Simulation summary

At the r2SCAN meta-GGA level, Ga8RhCo4 (P4/mmm) shows a degree of spin polarisation of a current flowing in the best direction of 19 %, a max. AM spin splitting of 1.06 eV, a mean altermagnetic band splitting of 0.076 eV and an energy of the lowest non-altermagnetic order relative to the lowest altermagnetic order of 13.9 meV per magnetic atom.
According to r²SCAN+U, Ti4O7 (P1) (remark: not an altermagnet) has a degree of spin polarisation of a current flowing in the best direction of 0.00 %, a max. AM spin splitting of 0.00 eV and a mean altermagnetic band splitting of 0.000 eV.
According to r2SCAN meta-GGA, CeHSe (I4_1md) (remark: not an altermagnet) has a degree of spin polarisation of a current flowing in the best direction of 0.00 %, a max. AM spin splitting of 0.00 eV and a mean altermagnetic band splitting of 0.000 eV.
According to r2SCAN meta-GGA, Cu2SiO4 (I4_1/a) has a degree of spin polarisation of a current flowing in the best direction of 0.00 %, a max. AM spin splitting of 0.00 eV, a mean altermagnetic band splitting of 0.000 eV and an energy of the lowest non-altermagnetic order relative to the lowest altermagnetic order of -4.1 meV per magnetic atom.
According to r2SCAN meta-GGA, Fe2TbSiC (Cmcm) has a degree of spin polarisation of a current flowing in the best direction of 0.00 %, a max. AM spin splitting of 0.00 eV, a mean altermagnetic band splitting of 0.000 eV and an energy of the lowest non-altermagnetic order relative to the lowest altermagnetic order of -121.7 meV per magnetic atom.
At the r2SCAN meta-GGA level, MnGe2O6 (P4_2/mnm) (remark: not an altermagnet) shows a degree of spin polarisation of a current flowing in the best direction of 0.00 %, a max. AM spin splitting of 0.00 eV and a mean altermagnetic band splitting of 0.000 eV.
According to r2SCAN meta-GGA, PtTcO4 (I41md) has a degree of spin polarisation of a current flowing in the best direction of 28 %, a max. AM spin splitting of 0.61 eV, a mean altermagnetic band splitting of 0.114 eV and an energy of the lowest non-altermagnetic order relative to the lowest altermagnetic order of 6.7 meV per magnetic atom.
At the r2SCAN meta-GGA level, FeWSi (Ama2) shows a degree of spin polarisation of a current flowing in the best direction of 33 %, a max. AM spin splitting of 0.63 eV, a mean altermagnetic band splitting of 0.113 eV and an energy of the lowest non-altermagnetic order relative to the lowest altermagnetic order of 1.6 meV per magnetic atom.
According to r²SCAN+U, V3SnO8 (P1) (remark: not an altermagnet) has a degree of spin polarisation of a current flowing in the best direction of 0.00 %, a max. AM spin splitting of 0.00 eV and a mean altermagnetic band splitting of 0.000 eV.
According to r2SCAN meta-GGA, Fe4ErSi2 (Pnnm) (remark: not an altermagnet) has a degree of spin polarisation of a current flowing in the best direction of 0.00 %, a max. AM spin splitting of 0.00 eV and a mean altermagnetic band splitting of 0.000 eV.
According to r²SCAN+U, Ti2Fe3SiO10 (P1) (remark: not an altermagnet) has a degree of spin polarisation of a current flowing in the best direction of 0.00 %, a max. AM spin splitting of 0.00 eV and a mean altermagnetic band splitting of 0.000 eV.
At the r²SCAN+U level, FeCr2O4 (I41/amd) shows a degree of spin polarisation of a current flowing in the best direction of 0.00 %, a max. AM spin splitting of 0.00 eV, a mean altermagnetic band splitting of 0.000 eV and an energy of the lowest non-altermagnetic order relative to the lowest altermagnetic order of -6.6 meV per magnetic atom.
According to r²SCAN+U, Mo5Mn3Er8O28 (C2) has a degree of spin polarisation of a current flowing in the best direction of 0.00 %, a max. AM spin splitting of 0.00 eV and a mean altermagnetic band splitting of 0.000 eV.
At the r²SCAN+U level, Cu2GdO4 (C2/c) (remark: not an altermagnet, but too close in energy to one to be ranked) shows a degree of spin polarisation of a current flowing in the best direction of 0.00 %, a max. AM spin splitting of 0.00 eV and a mean altermagnetic band splitting of 0.000 eV.
According to r2SCAN meta-GGA, CoY (R-3m) (remark: not an altermagnet) has a degree of spin polarisation of a current flowing in the best direction of 0.00 %, a max. AM spin splitting of 0.00 eV and a mean altermagnetic band splitting of 0.000 eV.
At the r2SCAN meta-GGA level, Co6Fe6Er2P7 (P-6) (remark: not an altermagnet) shows a degree of spin polarisation of a current flowing in the best direction of 0.00 %, a max. AM spin splitting of 0.00 eV and a mean altermagnetic band splitting of 0.000 eV.
According to r²SCAN+U, V3O4 (Fmmm) (remark: not an altermagnet) has a degree of spin polarisation of a current flowing in the best direction of 0.00 %, a max. AM spin splitting of 0.00 eV and a mean altermagnetic band splitting of 0.000 eV.
According to r²SCAN+U, PdCuO2 (I4_1/amd) (remark: not an altermagnet) has a degree of spin polarisation of a current flowing in the best direction of 0.00 %, a max. AM spin splitting of 0.00 eV and a mean altermagnetic band splitting of 0.000 eV.
At the r2SCAN meta-GGA level, GeV2O5 (C2/c) (remark: not an altermagnet) shows a degree of spin polarisation of a current flowing in the best direction of 0.00 %, a max. AM spin splitting of 0.00 eV and a mean altermagnetic band splitting of 0.000 eV.
At the r²SCAN+U+rVV10 level, MoOBr2 (molybdenum oxide dibromide) (P4_2/mcm) shows a degree of spin polarisation of a current flowing in the best direction of 0.00 %, a max. AM spin splitting of 0.00 eV, a mean altermagnetic band splitting of 0.000 eV and an energy of the lowest non-altermagnetic order relative to the lowest altermagnetic order of -1.0 meV per magnetic atom.
According to r2SCAN meta-GGA, CrSbS3 (chromium antimony trisulfide) (Pnma) has a degree of spin polarisation of a current flowing in the best direction of 0.00 %, a max. AM spin splitting of 0.00 eV, a mean altermagnetic band splitting of 0.000 eV and an energy of the lowest non-altermagnetic order relative to the lowest altermagnetic order of -3.1 meV per magnetic atom.
At the r²SCAN+U level, V2SrO5 (P2_12_12_1) (remark: not an altermagnet) shows a degree of spin polarisation of a current flowing in the best direction of 0.00 %, a max. AM spin splitting of 0.00 eV and a mean altermagnetic band splitting of 0.000 eV.
According to r2SCAN meta-GGA, OsAlO4 (P2_1/c) (remark: not an altermagnet) has a degree of spin polarisation of a current flowing in the best direction of 0.00 %, a max. AM spin splitting of 0.00 eV and a mean altermagnetic band splitting of 0.000 eV.
According to r²SCAN+U, Fe11O16 (P6_3mc) (remark: not an altermagnet) has a degree of spin polarisation of a current flowing in the best direction of 0.00 %, a max. AM spin splitting of 0.00 eV and a mean altermagnetic band splitting of 0.000 eV.